First-principles data

- amorphous Ga-Zn-O with Ga:Zn = 5:1, O atom (bonded to 3 Ga at 1.85 to 1.89 Å) (the 2nd highest in coupling of 4 such), defect-free quenched configuration #8: r2SCAN with semicore states (remark: such values missed their lab check; a learned potential made the glass) electric quadrupole coupling constant C_Q of the O-17 nucleus 5.80 MHz
- clean NiSi(010) slab (Miller indices referred to the Pnma cell with b shortest), I atom (bonded to Ti, and to 2 Ni of the surface) of intact adsorbed TiI4, θ = 0.89 nm⁻²: r2SCAN ΔSCF on r2SCAN+rVV10 geometries (remark: not checked against measurements; the thin slab distorts; the surface is metastable, as it has a lower form; partly dissociated, with a bond stretched by over 18%; at best metastable, as a reacted form is lower) core-level I 3d5/2 binding-energy shift (relative to I bonded to Ti in gaseous titanium tetraiodide, after adding the adsorbate-free surface's work function) -1.94 eV, initial-state part of the I 3d5/2 shift (relative to I bonded to Ti in gaseous titanium tetraiodide, after adding the adsorbate-free surface's work function) 0.53 eV, final-state (screening) part of the I 3d5/2 shift (relative to I bonded to Ti in gaseous titanium tetraiodide, after adding the adsorbate-free surface's work function) -2.47 eV